crystal	symmetry	method	result
tetragonal As1 Cu1 Si1 Zr1	P4/nmm	DFT (PBEsol)	calculated bandgap energy 0.00 eV
hexagonal Ge3 La3 Sc1	P$\bar{6}$m2	SevenNet-l3i5 (machine-learned potential)	bulk modulus B 51 GPa